First-principles data

- Al5As3Sb2 (R3m): PBEsol calculated E$_g$ 0.57 eV
- AsLiRuZr (No. 216), in the unit cell of LiZrRuSb: PBEsol calculated E$_g$ 0.00 eV
- CsPbIrH6 (P3m1): PBEsol calculated E$_g$ 2.00 eV
- AlCaZn$_3$ (No. 107), in the unit cell of SrZn$_3$Al: r2SCAN calculated E$_g$ 0.00 eV